| compound | space group | system | theory | remark | result |
|---|---|---|---|---|---|
| tetragonal GdZn$_{2}$Ge$_{2}$ | I4/mmm | - | DFT-PBEsol | - | net spin moment 1.39 μB per atom |
| Pt2AuZn | P4/mmm | - | hybrid DFT (HSE06) | - | calculated electronic band gap 0.00 eV |
| orthorhombic Ta$_{4}$VW | Pmmm | 2/2 superlattice | DFT (r2SCAN) | - | ΔH$_{f}$ -0.02 eV/atom |
| tetragonal TiRh$_{4}$Zn$_{2}$Al | P4/mmm | - | DFT (r2SCAN) | - | V/N 13.5 Å3/atom |
| SiP | - | ultrathin sheet, 180°-twisted bilayer with P in the hollow position | DFT (r2SCAN) | - | calculated min. direct gap 2.247 eV |
| hexagonal Ti$_{4}$SnSb | P$\bar{6}$m2 | 1/1 superlattice | SevenNet-0 (machine-learned potential) | - | V/N 18.5 Å3/atom |
| NiIr2Si2 | P-3m1 | - | AM05 | - | DOS within ~0.4 eV of E$_{F}$ 0.454 states/eV per atom |
| PdAg4 | Immm | - | EAM (force field) | - | B$_{0}$ 108 GPa |
| monoclinic TiSnS$_{4}$ | C2/m | - | rev-vdW-DF2 | - | ΔH$_{f}$ -0.92 eV/atom |
| orthorhombic Ge$_{2}$SnPbC$_{2}$ | Imm2 | 1/1 superlattice | DFT (r2SCAN) | doubtful: it includes the strain energy of another functional's geometry | ΔH$_{f}$ 0.79 eV/atom |
| orthorhombic AgGaSeS | Pmm2 | 1/1 superlattice | DFT-PBEsol | - | ΔH$_{f}$ -0.43 eV/atom |
| tetragonal CaRhGeN | P4/nmm | - | TPSS | - | DOS within ~0.4 eV of E$_{F}$ 0.237 states/eV per atom |
| rhombohedral Mg$_{4}$Co$_{2}$Zn$_{3}$Cd$_{3}$ | R$\bar{3}$m | 1/1 superlattice | DFT-PBEsol | - | V/N 16.9 Å3/atom |
| tetragonal MoCo$_{3}$Pt$_{4}$ | I4/mmm | - | PET-OMat-S (machine-learned potential) | - | arithmetic mean of the Voigt and Reuss shear moduli 102.7 GPa; E$_{VRH}$ 260.5 GPa; C$_{11}$ 286.8 GPa; C$_{12}$ 159.3 GPa; C$_{13}$ 133.1 GPa; C$_{33}$ 267.4 GPa |
| hexagonal YNi$_{2}$Sb | P6$_{3}$/mmc | - | DFT (r2SCAN) | - | DOS within ~0.4 eV of E$_{F}$ 0.616 states/eV per atom |
| triclinic ScGaInAlN$_{4}$ | P1 | 2/2 superlattice | DFT (r2SCAN) | - | mean nearest-neighbour (NN) distance of gallium for a coordination number of 4 1.961 Å |